Calculations on a sheet of Pb2SSe with DFT-PBEsol (remark: doubtful) yield an electron affinity of 3.08 eV. With DFT-r2SCAN, we obtain for Hg1 Mg1 Se2 (No. 160) a hole mass (harmonic mean over directions) of 0.200 m_e. With PBEsol+D3(BJ), we obtain for Cl3 Rb1 (No. 166) a calculated band gap of 2.55 eV. Calculations on Mo5 Zr3 (No. 229) with LDA (VWN) yield a density of states within about 0.2 eV of the Fermi level of 1.258 states/eV per atom.